Computed values

* KNaPb₂O₃ (C2, no. 5): r2SCAN with spin-orbit coupling bandgap computed using r2SCAN with SOC 1.29 eV
* Li₃YPdBi₂ (R3m, no. 160): r2SCAN with spin-orbit coupling bandgap computed using r2SCAN with SOC 0.00 eV